| formula | symmetry | theory | formation energy [eV/atom] |
|---|---|---|---|
| Ca7Ag16PdTe16 | C2/m | HSEsol | -0.73 |
| In6ReO12 | R-3 | DFT (r2SCAN) | -1.79 |
| hexagonal BaIn₂O₄ | P6₃22, No. 182 | DFT (r2SCAN) | -1.95 |
| triclinic Zr₁₃Zn₂ | P1̄, No. 2 | DFT (r2SCAN) | -0.04 |
| cubic Ho₃AlN | Pm3̄m, No. 221 | DFT (r2SCAN) | -1.09 |
| rhombohedral Zr₄TiC₅ | R3̄m, No. 166 | DFT (r2SCAN) | -0.96 |
| cubic NaLaOsH₆ | F4̄3m, No. 216 | r2SCANh | -0.63 |
| tetragonal In₂SnS | I4̄2d, No. 122 | HSE06+D3 | -0.22 |
| orthorhombic SrTa₂O₆ | Pnma, No. 62 | r2SCANh | -3.31 |
| cubic Sc₁₆Cu₃₂Ga₁₅Ge | Im3̄m, No. 229 | DFT (r2SCAN) | -0.40 |
| triclinic AgCd₇Sn₈Sb₈As₈ | P1, No. 1 | r2SCAN+rVV10 | -0.08 |
| hexagonal NaSc₃S₄ | P6₃/mmc, No. 194 | DFT (r2SCAN) | -2.05 |
| ScMn6Si6 | P6/mmm | DFT (r2SCAN) | -0.43 |
| monoclinic Ti₃ON | C2/m, No. 12 | DFT (r2SCAN) | -1.93 |
| tetragonal CuHg₂AlS₄ | I4̄2m, No. 121 | DFT (r2SCAN) | -0.57 |
| hexagonal Nb₄SnC₃ | P6₃/mmc, No. 194 | DFT (PBEsol) | -0.59 |